Sc5Hf3N8 [R-3m, No. 166] / r2SCAN / theoretical band gap: 0.00 eV
Rh5Cd2SiB2 [P2/m, No. 10], ISPIN = 1 / r2SCAN / volume: 13.3 Å³ per atom
AsP [Pnnm, No. 58], H at an interstitial site (H_i) / r2SCAN+rVV10, against HSE06's band edges / formation energy of interstitial H⁺ at the valence-band top: 0.67 eV
pyrochlore Y2Ti2O7 [Fd-3m] / r2SCAN / shear modulus: 111 GPa / Young's modulus: 281 GPa
Nb3N2 [I4/mmm, No. 139] / r2SCAN / formation energy: -1.05 eV per atom
Sr2Ru3O8 [C2/m] / r2SCAN+rVV10 / elongation of the equilibrium shape: 1.07 / flatness of the equilibrium shape: 1.13 / share of the equilibrium shape on its main form of face: 33 % / mean surface energy of the equilibrium shape: 1.14 J/m² / formation energy of a 5 nm particle: -1.717 eV per atom / sphericity of the equilibrium shape: 0.92
Sc6HfNb5O24 [P-1, No. 2] / HSE06 / theoretical band gap: 0.21 eV
HoNi4Zn [F-43m, No. 216], (1 1 1) face / r2SCAN (remark: on the Ni side of (111), with the saddle 0.25 eV below the gas) / barrier to splitting gaseous NH3 in r2SCAN: 0.00 eV